Br3InK in P-3; r2SCAN+rVV10; formation energy -1.4 eV per atom